First-principles data

When lithium- and scandium-codoped wurtzite ZnO, with 25% and 25% of cation sites occupied, respectively (stress-free, one quasi-random Zn24Li12Sc12O48 cell) is calculated with HSE06 (remark: not checked against measurements), the lattice parameter a is 3.388 Å and the lattice constant c is 4.771 Å.

When an O vacancy holding one H (charge 0; as H on metal; the missing O was bonded to 2 Ga and 1 Zn; nearest metals Ga at 1.6 Å, Zn at 2.1 Å, Ga at 2.3 Å, Ga at 3.1 Å and Zn at 3.1 Å) in a-In–Ga–Zn–O with cation ratio In:Ga:Zn = 1:2:1 is calculated with LAK on r2SCAN geometries (remark: not checked against measurements; a learned potential made the glass; this form is never the stable one in HSE06), the rms EPR linewidth ΔB_rms (whole pattern, In, Ga and H hyperfine structure) is 59.8 mT, the standard deviation σ of the entire In, Ga and H hyperfine pattern in ESR after removing the nucleus with the largest contribution is 4.1 mT and the participation ratio P of the spin distribution (~170-atom cell, whole cell = 1) is 0.041.

When the reaction Ru(tmm)(CO)3 → Ru(tmm)(CO)2* + CO (Ru(tmm)(CO)3 = tricarbonyl(trimethylenemethane)ruthenium) on amorphous MoO3 surface bearing 4.1 OH groups per square nanometer, a model of the native oxide on Mo metal (1.46 nm² cell) is calculated with r2SCAN+rVV10 (remark: may be too low, as electrons probably enter the slab's coarsely sampled conduction band; one patch of a glass that a learned potential made), the d_Ru-O (new bond, product state) is 2.04 Å.

We ran HSE06-D3(BJ)//r2SCAN+rVV10 on the reaction Zn(C2H5)2(g) + H* → ZnC2H5* + C2H6(g) (exchange with a surface group; the molecule's C atom bonds to the surface group's H atom, and the rest of the molecule stays on the surface) at a surface P atom on H-terminated InP(001)-(2×2) (one H on each dimer, 1.39 nm² cell) (remark: not checked against measurements) and found that its surface reaction barrier from the adsorbed reactant, E_act is 1.04 eV, its ΔETS with reactants at infinite separation as reference is 0.15 eV, its reverse reaction barrier relative to the adsorbed product state is 1.93 eV and its overall barrier height, largest energy difference between any state and a later, higher one, counting desorption is 1.04 eV.

When a freestanding 3.08 nm (100) film of Ag (Fm-3m, cubic) (15 atomic layers, 300 K, current along [001]) is calculated with RPBE on rescaled r2SCAN geometries (remark: not checked against measurements), the ballistic-limit G/W is 31.8 G₀/nm, the ballistic Landauer conductance per cross-sectional area G/A is 0.779 ×10¹⁵ S/m², the (G_bal/A)/(G_bal/A)_bulk is 0.948 and the conductivity relative to bulk at the same constant relaxation time is 0.916.

We ran HSE06+D3(BJ)//r2SCAN+rVV10 on one Ru adatom on the clean monoclinic ZrO2(-111) surface (unreacted with the surface) (remark: the same calculation in r2SCAN+rVV10 missed its lab check; rests on an intact structure that is metastable against reacting with the surface; the program warned about an electronic state) and found that its atomic binding energy to the surface, referenced to the atom in vacuum (positive if bound) is 2.26 eV.

We ran LAK on r2SCAN geometries on an In atom (neighbours O at 2.03, 2.12 and 2.17 Å; H at 1.71 Å; nearest metal Zn at 3.03 Å; 1.71 Å from the defect) at an O vacancy holding two H (charge 0; as two H on metals; the missing O was bonded to 2 In and 1 Zn; nearest metals In at 2.1 Å, In at 2.5 Å, Zn at 2.5 Å, Zn at 2.6 Å and Zn at 3.7 Å) in amorphous InGaZnO4 with a low mass density of 4.75 g cm⁻³ (remark: such values missed their lab check, which had only other elements; a learned potential made the glass) and found that its QCC C_Q for In-115 is -442 MHz and its ηQ is 0.14.

We ran DD-r2SCAN on B replacing C in 3C-SiC (in its lowest form at each charge) (remark: not checked against measurements) and found that its transition level ε(0/-) measured from the VBM is 0.84 eV, its ∂(ε(0/-1) − E_VBM)/∂P is 3 meV/GPa and its pressure dependence of the (0/-1) level depth below EC, d(EC − ET)/dP is -5 meV/GPa. In experiments on SiC (3C, F-43m), the defect level above the valence band is 0.7 eV (for B, acceptor).

When Cl replacing As in indium aluminum arsenide In3AlAs4 (P-43m, cubic) (an ordered alloy) is calculated with r2SCAN+rVV10, the chlorine Bader net charge at a total defect charge of +2 is -0.81 e and the chlorine Bader net charge at a total defect charge of 0 is -0.87 e.

When the reaction HF(g) → F(surface) + 1/2 H2(g) on initially bare Al(110), after adsorbing 4.4 F per nm² (0.90 nm² cell) is calculated with r2SCAN+rVV10 (remark: this method missed its lab check; a rebuilt layer, which a real surface needn't reach), the mean energy of reaction for building up this coverage from zero is -1.91 eV.

We ran RPBE ΔSCF on r2SCAN+rVV10 geometries on an F atom (bonded to W, and to Si of the surface; F-W 2.13 Å, F-surface Si 1.83 Å) of intact adsorbed WF6 on NiSi(010) (clean surface, Pnma indexing, b = shortest axis) (coverage 0.89 per nm²) (remark: not checked against measurements; the thin slab distorts; the surface is metastable, as it has a lower form; partly dissociated, with a bond stretched by over 18%; at best metastable, as a reacted form is lower) and found that its ΔBE(F 1s) vs. F bonded to W in WF6(g) (adsorbate-free surface work function Φ added) is -3.62 eV.

We ran optB88-vdW//rev-vdW-DF2 on the reaction Ir(Me-amd)(CO)2* → Ir(CO)2* + Me-amd* on Si-terminated IrSi(011) (axes b < a < c) (Me-amd: N,N'-dimethylacetamidinate) (remark: the same calculation in rev-vdW-DF2 missed its lab check) and found that its intrinsic activation energy of the surface step, from the adsorbed reactant is 0.22 eV and its transition-state energy relative to the gas-phase reactant is -3.20 eV.

When the hcp Ru(0001) / 28.1 O atoms per nm² / hcp Ru(0001) junction (listed from the bottom up, close-packed rows parallel) is calculated with LAK + Landauer transport (remark: the same calculation in r2SCAN missed its lab check on sharp joins of pure metals; an idealized interface; tunneling, so only an order of magnitude; a lower structure may exist), the resistance-area product is 241 fΩ m², the ⟨R⟩, average electron reflection probability is 99.8 % and the Landauer G/A is 0.004140 ×10¹⁵ S/m².

When an O atom (bonded to 4 In; 3.82 Å from the defect) at interstitial H (charge -1; as a hydroxyl; nearest metals Zn at 2.3 Å, Zn at 2.6 Å, Zn at 2.6 Å, In at 2.7 Å and Ga at 3.0 Å) in amorphous In-Ga-Zn oxide (In:Ga:Zn = 5:1:3) is calculated with HSE06 on r2SCAN geometries (remark: such values missed their lab check; a learned potential made the glass; it may ionize in a larger cell; metals trap two of the electrons, and in HSE06 such forms are almost never as stable as charge +1), the ¹⁷O quadrupolar coupling constant C_Q is -2.27 MHz.

We ran r2SCAN on Cl substituting for Al at the coincidence interface of NiAl(110) with O-terminated α-quartz SiO2(0001) (most stable site, one solute atom per 1.74 nm², matched at 15:8 surface cells, rotated by 30°, SiO2 strained by 2.9% and 0.8%) (remark: an idealized interface, with no sites tried inside the SiO2; the partner has distorted; a lower, rearranged form isn't counted) and found that its closest Cl-Ni separation at the solute atom is 2.18 Å, its closest Cl-O separation at the solute atom is 2.94 Å, its Bader charge of the Cl solute is -0.55 e and its V_Vor(Cl solute) is 19.6 Å3.

When Ge replacing Se in 2H-WSe2 (with the pure elements as reservoirs) is calculated with r2SCAN+rVV10 with HSE06 band edges (remark: not checked against measurements), the defect formation energy with EF halfway between the VBM and CBM is 2.88 eV and the thermodynamically stable charge state at EF = E_VBM + Eg/2 is -1 e.

When CH3 adsorbed on hydroxylated m-HfO2(-111), 2.3 terminal + 2.3 bridging OH nm⁻² (coverage 0.76 per nm², intact) is calculated with RPBE-D3//r2SCAN+rVV10 (remark: not checked against measurements), the adsorption energy (negative if bound) is -0.45 eV.

When F at the coincidence interface of Cu(111) with Ru(0001) (most stable site, one solute atom per 0.72 nm², matched at 13:12 surface cells, rotated by 16.1°, Ru strained by -2.7% and -2.7%) is calculated with r2SCAN (remark: an idealized interface, with no sites tried inside the Ru), the closest F-Ru separation at the solute atom is 2.15 Å, the closest F-Cu separation at the solute atom is 2.43 Å, the Bader charge of the F solute is -0.75 e and the V_Vor(F solute) is 12.5 Å3.

We ran LAK + Boltzmann transport on Si-terminated fluorite NiSi2(111) with a flat, clean surface (cut with its top layer 0.78 Å above the next (Ni) layer, 151 Å² surface cell) (remark: the same calculation in r2SCAN missed its lab check on pure metals) and found that its diffuse scattering fraction 1 - p (0 for specular scattering) is 0.510, its (ρ − ρ_bulk)·d per surface of a thick film is 15.99 μΩ cm nm, its degree of diffuse electron scattering 1 - p without relaxation (0 when purely specular) is 0.512 and its surface-scattering contribution to the resistivity–thickness product per surface, thick-film limit, for fully diffuse scattering (p = 0) is 31.33 μΩ cm nm.

When an In atom (neighbours O at 2.13, 2.16, 2.22, 2.24, 2.29 and 2.32 Å; nearest metal Zn at 3.01 Å) in amorphous In-Zn oxide (In:Zn = 1:3) (defect-free, quenched sample 3) is calculated with LAK ΔSCF on r2SCAN geometries (remark: not checked against measurements; a learned potential made the glass), the In 3d core-level shift (CLS) from the mean In binding energy in the pristine film is 0.08 eV.

We ran LC-ωPBE-D3(BJ)/SMD//B3LYP-D4 on the reaction of H3O⁺(aq) with the B2O3 model cluster B(OH)2-OB(OH)2 that hydrolyzes the B–O bond (3 further explicit waters, etchant at 1 mol/L, associative path) (remark: this method missed its lab check; probably too high, as the hydronium must stay beside the bond) and found that its Gibbs free energy change from the separated reactants to the product complex at 25 °C is 30.1 kJ mol⁻¹.

We ran r2SCAN on Nb (Im-3m, cubic) (in tension along [110], other stresses relaxed) (remark: the structure may change to another form before the highest stress; past the first instability in r2SCAN) and found that its true stress at 30% elongation is 27.5 GPa, its true stress at 32.5% elongation is 28.2 GPa, its true stress at 35% elongation is 28.4 GPa, its true stress at 37.5% elongation is 28.4 GPa, its true stress at 40% elongation is 28.4 GPa and its true stress at 42.5% elongation is 28.2 GPa.

When the band of the symmetric W-O stretch of O bonded to three W (8 modes per cell) on W(110), with half a layer of O in threefold hollows (2×1) (1.1 nm² cell) is calculated with r2SCAN+rVV10 (remark: not checked against measurements), the IR intensity per cell with the field normal to the surface is 40 km/mol.

We ran r2SCAN+rVV10 on Ge-doped, O-deficient polar orthorhombic Pca2_1 Hf0.5Zr0.5O2 with Ge on 3.12% of cation sites and uncompensated vacancies on 3.12% of O sites (stress-free, one quasi-random Zr16Hf15GeO62 cell) (remark: not checked against measurements) and found that its direction-averaged clamped-strain static permittivity is 23.4, its average high-frequency dielectric constant ε∞ is 5.13, its εaa(0) at fixed strain, a being the long axis is 20.0, its εb at fixed strain (static) is 25.4 and its low-frequency dielectric constant along [001], the polar axis, at constant strain is 24.8.

We ran r2SCAN on r2SCAN+rVV10 geometries on intact adsorbed WF6 on p(2×1)-O/Mo(110) (0.5 ML, threefold hollow) (coverage 0.89 per nm²) and found that its Φ (with adsorbate) is 5.78 eV.

When a Si vacancy with added H near the interface of SiO2 on the polar faces of 4H-SiC (3.2 Å into the 4H-SiC from interface 1, the Si face, (0001), of 4H-SiC against SiO2) is calculated with HISS (remark: one site in one model; the same calculation in HSE06 missed its lab check), the Et − Ev (-1/-2), 4H-SiC is 2.51 eV and the Et − Ev (-2/-3), 4H-SiC is 3.08 eV.

When NH3 adsorbed on the clean β-Ga2O3(010) surface (coverage 0.73 per nm², intact) is calculated with r2SCAN+rVV10 (remark: the surface is metastable, as it has a lower form), the shortest N_ads–Ga_surf bond distance is 2.00 Å, the min. d(H···O), H-bond with the adsorbed molecule's N-H as the donor is 1.80 Å and the largest change in N–H bond distance upon adsorption is 0.029 Å.

We ran RPBE//rev-vdW-DF2 on SiClI3 on Ni-terminated delta-Ni2Si(100) (axes b < a < c) (remark: the same calculation in rev-vdW-DF2 missed its lab check on binding energies; some starts fell apart, so it may be short-lived) and found that its ΔG_ads (harmonic approximation, 200 °C, 10 Pa) is 0.82 eV, its ΔG_ads (harmonic approximation, 300 °C, 10 Pa) is 1.09 eV and its ΔG_ads (harmonic approximation, 400 °C, 10 Pa) is 1.36 eV.

We ran r2SCAN on an O atom (bonded to 1 In and 3 Zn at 1.92 to 2.09 Å) in amorphous In-Zn oxide (In:Zn = 1:1) (defect-free, quenched sample 3) (remark: such values missed their lab check; a learned potential made the glass) and found that its ¹⁷O quadrupolar coupling constant C_Q is -2.02 MHz and its ηQ is 0.44.

We ran LDA on wurtzite Al0.67Sc0.33N with Ga on 16.7% of the cation sites (stress-free, one quasi-random Al24Sc16Ga8N48 cell, single domain) (remark: not checked against measurements) and found that its stiffness matrix element C11 is 305 GPa, its stiffness matrix element C12 is 157 GPa, its stiffness matrix element C13 is 138 GPa, its stiffness matrix element C33 is 200 GPa and its stiffness matrix element C44 is 94 GPa.

When H_i in the interfacial region of HfO2 on Si(001) (0.3 Å into the Si from interface 1, the upper (001) face of Si against HfO2, bonded to 1 O at charge +1, bonded to 2 Hf at charge -1, Fermi level at the VBM of Si, against H2 molecules) is calculated with r2SCAN (remark: one site in one model; its depth differs with its charge; not checked against measurements), the formation energy, charge state +1 is -0.81 eV and the formation energy, charge state -1 is 1.38 eV.

We ran r2SCAN+rVV10 on the reaction C=C + H2O → C(OH)-CH of one molecule with one C=C bond in C96H54 model of a-C:H at 36 at% H (at one 1.34 Å bond picked as typical, with the attacked C bonded to 1 H and 2 C, and the double bond's other C to 3 C at angles of 117° and 126° to the bond) (remark: this method missed its lab check on reaction energies; the glass is a bond-switching model) and found that its ΔG_rxn (25 °C, each gas at 1 bar) is 1.50 eV, its ΔG_rxn (400 °C, each gas at 1 bar) is 2.17 eV and its ΔG_rxn (900 °C, each gas at 1 bar) is 3.05 eV.